[PET-OMat-S (machine-learned potential)] Li3SbTe4 in P-43m, neutral Sb vacancy, 32-atom cell, from the pure elements: formation energy E_f = 0.69 eV
[BLYP] beta-Si3N4 in P63/m, neutral Si vacancy, 28-atom cell, Si-rich (remark: doubtful: it includes the strain energy of another functional's geometry): formation energy E_f = 10.76 eV
[PET-OMat-S+D3(BJ) (machine-learned potential)] In3GaSe4 in P3m1, neutral missing Ga atom (V_Ga) (site 2 of 2), 48-atom simulation cell, with respect to the elemental phases: formation energy E_f = 1.91 eV
[MACE-MPA-0 (machine-learned potential)] GeSi11 in Pmm2, neutral missing Si atom (V_Si) (site 3 of 7), Si-rich environment, 24 atoms per supercell: formation energy E_f = 2.69 eV
[GGA-PBEsol] CuAu-ordered AlInAs2, neutral native Al interstitial (Al_i), biaxially strained by +2.4% in the (001) plane (ordered-cell indices), supercell of 32 atoms, chemical potentials of the pure elements: formation energy E_f = 2.68 eV
[GGA-PBE] Ba2ZnWO6 in Fm-3m, neutral Zn vacancy, 40-atom cell, from the pure elements (remark: doubtful: it includes the strain energy of another functional's geometry): formation energy E_f = 5.76 eV
[MACE-MPA-0 (machine-learned potential)] HfSSe, neutral missing Se atom (V_Se) in a sheet, 36-atom simulation cell, with respect to the elemental phases: formation energy E_f = 2.55 eV
[SevenNet-0 (machine-learned potential)] strontium iodide in Pnma, neutral missing Sr atom (V_Sr), Sr-rich environment, 24 atoms per supercell: formation energy E_f = 4.64 eV
[BLYP] GeSi4 in Cm, neutral Ge interstitial, 30-atom cell, Si-rich (remark: doubtful: it includes the strain energy of another functional's geometry): formation energy E_f = 4.44 eV
[PET-OMat-S (machine-learned potential)] Na2FeZnAs2 in P-4m2, neutral missing Fe atom (V_Fe), 24-atom simulation cell, with respect to the elemental phases (remark: not the ground state): formation energy E_f = -0.21 eV
[r²SCAN+SOC] In3Ga2P3As2 in Cm, neutral As antisite on the In site (As_In) (next to 1 As and 3 P), 30-atom simulation cell, with respect to the elemental phases (remark: doubtful: it includes the strain energy of another functional's geometry): formation energy E_f = 2.23 eV
[PET-OMat-S (machine-learned potential)] CoNiSi4 in P4/mmm, neutral native Si interstitial (Si_i), 24-atom simulation cell, with respect to the elemental phases: formation energy E_f = 3.63 eV